Ag2NiGaF7 (Imma) | r2SCAN+U | mean Bader basin volume V_Bader of Ag 19.4 Å^3 | mean Bader basin volume V_Bader of Ni 8.6 Å^3 | mean Bader basin volume V_Bader of Ga 6.4 Å^3 | mean Bader basin volume V_Bader of F 12.7 Å^3
CoNbGe (Pnma) | r2SCAN meta-GGA | mean Bader basin volume V_Bader of Nb 14.0 Å^3 | mean Bader basin volume V_Bader of Co 12.4 Å^3 | mean Bader basin volume V_Bader of Ge 15.5 Å^3